- ScHfN2 (space group R-3m): DFT (PBEsol) resistivity of a square wire of width 8 nm at 300 K, including spin-orbit coupling 23.9 μΩ cm
- ammonium hexafluorosilicate ((NH4)2SiF6) (space group Fm-3m): hybrid DFT (HSE06) calculated smallest direct band-gap energy E_g,dir 9.08 eV